compound	system	functional	remark	result
the reaction Hf(NH2)Cl* → HfCl* + NH2* on Hf/N-terminated HfN(100)	-	r²SCAN+rVV10//rev-vdW-DF2	the same calculation in rev-vdW-DF2 missed its lab check; the program warned about an electronic state	transition-state energy relative to the adsorbed reactant 1.63 eV
outward diffusion of O at the Ir(111) surface	the most weakly bound atom of an adsorbed layer of 5.2 O atoms/nm² (3 per cell), with the others left on the surface, from its most stable site up to 2.15 Å deep to that on the surface	r²SCAN+rVV10 + harmonic transition-state theory on rescaled rev-vdW-DF2 geometries and vibrations	not checked against measurements; rough, as the saddle is mainly a motion of other atoms	log10 k (k in s⁻¹) at 200 °C 9.6; log10 k (k in s⁻¹) at 300 °C 10.3; log10 k (k in s⁻¹) at 400 °C 10.7